Simulation summary

According to r2SCAN on HSE06 geometries, a Sr–Ta defect pair (SrHf–TaHf) in monoclinic hafnium oxide (charge 0, spin 1/2, about C1 symmetry, nucleus: Hf with 7 O at 2.02 to 2.46 Å, 2.03 Å from the atom with the most spin) has a site spin magnetisation (Voronoi-cell integration) of -0.014 electrons. At the r2SCAN on HSE06 geometries level, Pd on Si's site in 4H-SiC (space group P63mc) (4H polytype, charge 0, spin 1, on the hexagonal site of Si, about Cs symmetry, nucleus: Si with 4 C at 1.85 to 1.90 Å, 3.11 Å from the atom with the most spin, mean of 2 alike) (remark: the ground state is unsure) shows a site spin magnetisation (Voronoi-cell integration) of 0.014 electrons.